DFT results

Compound & Space group & Case & Method & Remark & ΔE_sub [eV] \\
\hline
hexagonal Ga3Cu2La & P6/mmm & substitutional Pb on the Ga site, 1 in every 18 substituted & vdW-DF3-opt1 & doubtful: it includes the strain energy of another functional's geometry & 1.20 \\
orthorhombic ZrSc3N4 & Cmmm & substitutional O on the N site (next to 4 Sc and 2 Zr), 1 in every 16 substituted & MACE-MPA-0 (machine-learned potential) & - & -2.33 \\
ScAuAl & P-62c & Zn substituting for Au (next to 6 Al and 3 Sc), 1 in 12 & hybrid DFT (HSE06) & - & 1.11 \\
rhombohedral ordered GaP0.25Sb0.75 & R3m & substitutional In on the Ga site (site 1 of 4), 1 in every 16 substituted & DFT (LDA) & doubtful: it includes the strain energy of another functional's geometry & 0.48 \\
KYIn2Cl6 & R3 & Zr substituting for Y, 1 in 4 & DFT (LDA) & doubtful: it includes the strain energy of another functional's geometry & 2.76 \\
tetragonal Bi2Ag2O2SSe & P4mm & substitutional Sn on the Bi site (site 2 of 2), 1 in every 8 substituted & r2SCAN+rVV10 & doubtful: it includes the strain energy of another functional's geometry & 0.37 \\
ilmenite-type CuVO3 & R-3 & Y substituting for V, 1 in 8 & hybrid DFT (HSE06) & doubtful: it includes the strain energy of another functional's geometry & -1.65 \\
Cd3Zn5Te8 & Pmm2 & Cl substituting for Te (site 5 of 6), 1 in 16 & DFT-PBEsol & doubtful & 0.22 \\
TlInBr3 & R3 & Al substituting for Tl (site 1 of 2), 1 in 6 & PET-OMAD-S (machine-learned potential) & - & 1.49 \\
As2Se3 & - & substitutional Br on the Se site (3-fold site) in a sheet, 1 in every 27 substituted & DFT-PBEsol & doubtful & -0.07 \\
tetragonal W7Ta & P-4m2 & substitutional Ti on the Ta site, 1 in every 4 substituted & DFT-PBEsol & - & -0.10 \\
Cu & Fm-3m & Ge substituting for Cu, 1 in 27 & OFR2 & doubtful: it includes the strain energy of another functional's geometry & 0.09 \\